Relaxed structures from a DFT study of In on Mg's site in MgZnSe2 (P-4m2)

They can include metastable forms and reference structures, such as a clean host or a free molecule. Learned potentials proposed many of the starting structures, and made any amorphous part.

A periodic cell (InMg11Se24Zn12, net moment 1 μB), relaxed in DD-RSH-CAM:
48
Lattice="-4.0806 -8.1612 -5.8158 4.0806 -8.1612 5.8158 -8.1612 4.0806 5.8158" pbc="T T T"
Zn -1.995 -10.223 -2.843
Zn -6.133 -6.092 -2.849
Se -2.011 -12.283 -1.481
Se -6.114 -8.154 -1.484
Se -2.013 -8.152 -1.498
Se -6.094 -4.048 -1.464
Se -2.005 -4.034 -1.464
Mg -4.063 -12.254 0.002
Mg -8.153 -8.151 0.012
Mg -4.056 -8.138 -0.009
In -12.221 -4.08 0.001
Mg -8.126 -4.066 0.031
Mg -4.05 -4.069 0.023
Se -4.039 -10.187 1.463
Se -0.008 -10.203 1.482
Se -8.157 -6.115 1.52
Se -4.073 -6.115 1.513
Se -0.018 -6.117 1.489
Se -8.153 -2.026 1.528
Se -4.062 -2.035 1.531
Se 0.023 -14.151 1.644
Se 0.013 -2.162 1.647
Zn -6.078 -10.175 2.853
Zn -2.03 -10.203 2.907
Zn -6.111 -6.115 2.914
Zn -2.037 -6.124 2.918
Zn -6.107 -2.037 2.922
Zn -2.059 -2.064 2.978
Zn -10.151 -2.003 2.975
Se -5.953 -12.243 4.189
Se 1.92 -8.168 4.198
Se -6.114 -8.169 4.297
Se -2.059 -8.167 4.31
Se -6.112 -4.079 4.318
Se -6.102 0.009 4.315
Se -2.051 -4.113 4.358
Mg -8.138 -8.159 5.816
Mg -4.086 -8.168 5.812
Mg -0.019 -8.185 5.807
Mg -8.146 -4.077 5.825
Mg -4.089 -4.093 5.842
Mg -8.13 0.003 5.828
Se -4.067 -6.139 7.325
Se 0.052 -6.148 7.297
Se -4.072 -2.035 7.318
Zn -1.993 -6.153 8.677
Zn -6.13 -6.149 8.682
Zn -6.134 -2.02 8.682
